DFT results

[PBEsol+DMFT] Y2CoPdC (P4/mmm): maximum dynamically screened moment of a d shell in the paramagnetic state = 0.205 μB, highest instantaneous on-site magnetic moment of the d electrons = 1.482 μB, mass enhancement factor = 1.216
[PBEsol+DMFT] ErTi2Ga4 (I4/mmm): maximum dynamically screened moment of a d shell in the paramagnetic state = 0.283 μB, highest instantaneous on-site magnetic moment of the d electrons = 1.659 μB, mass enhancement factor = 1.203
[PBEsol+DMFT] LaNi4Sb2 (R-3m): maximum dynamically screened moment of a d shell in the paramagnetic state = 0.106 μB, highest instantaneous on-site magnetic moment of the d electrons = 0.979 μB, mass enhancement factor = 1.449
[PBEsol+DMFT] YRh3Si2 (P6/mmm): maximum dynamically screened moment of a d shell in the paramagnetic state = 0.000 μB, highest instantaneous on-site magnetic moment of the d electrons = 1.161 μB, mass enhancement factor = 1.039
[PBEsol+DMFT] cubic perovskite CsMnCl3, -1.5% biaxial strain in the (001) plane: maximum dynamically screened moment of a d shell in the paramagnetic state = 4.837 μB, highest instantaneous on-site magnetic moment of the d electrons = 4.853 μB
[PBEsol+DMFT] CrB-type VB, -4.5% uniaxial strain along [010]: maximum dynamically screened moment of a d shell in the paramagnetic state = 0.106 μB, highest instantaneous on-site magnetic moment of the d electrons = 1.757 μB, mass enhancement factor = 1.169
[PBEsol+DMFT] Y2FeC (Immm), +1% biaxial strain in the (001) plane, other dimensions held: maximum dynamically screened moment of a d shell in the paramagnetic state = 0.730 μB, highest instantaneous on-site magnetic moment of the d electrons = 1.904 μB, mass enhancement factor = 1.706
[PBEsol+DMFT] Ru2Ir2Co (R3m): maximum dynamically screened moment of a d shell in the paramagnetic state = 0.604 μB, highest instantaneous on-site magnetic moment of the d electrons = 1.585 μB
[PBEsol+DMFT] Mn2GaS4 (Fd-3m) (remark: not the ground state): maximum dynamically screened moment of a d shell in the paramagnetic state = 4.197 μB, highest instantaneous on-site magnetic moment of the d electrons = 4.287 μB
[PBEsol+DMFT] TlNiAlF6 (P312), +3.6% biaxial strain in the (0001) plane: maximum dynamically screened moment of a d shell in the paramagnetic state = 1.941 μB, highest instantaneous on-site magnetic moment of the d electrons = 1.956 μB
[PBEsol+DMFT] ScNbP2 (P4/mmm): maximum dynamically screened moment of a d shell in the paramagnetic state = 0.177 μB, highest instantaneous on-site magnetic moment of the d electrons = 1.750 μB, mass enhancement factor = 1.103
[PBEsol+DMFT] CaCo2P2 (I4/mmm): maximum dynamically screened moment of a d shell in the paramagnetic state = 0.312 μB, highest instantaneous on-site magnetic moment of the d electrons = 1.375 μB, mass enhancement factor = 1.543
[PBEsol+DMFT] fct FePt: maximum dynamically screened moment of a d shell in the paramagnetic state = 2.542 μB, highest instantaneous on-site magnetic moment of the d electrons = 2.790 μB
[PBEsol+DMFT] Hf2NbSb (P4/mmm): maximum dynamically screened moment of a d shell in the paramagnetic state = 0.092 μB, highest instantaneous on-site magnetic moment of the d electrons = 1.699 μB, mass enhancement factor = 1.049
[PBEsol+DMFT] HfZr2VS8 (C222): maximum dynamically screened moment of a d shell in the paramagnetic state = 1.057 μB, highest instantaneous on-site magnetic moment of the d electrons = 1.940 μB, mass enhancement factor = 1.819
[PBEsol+DMFT] NiCu15 (P-6m2): maximum dynamically screened moment of a d shell in the paramagnetic state = 0.110 μB, highest instantaneous on-site magnetic moment of the d electrons = 0.966 μB, mass enhancement factor = 1.112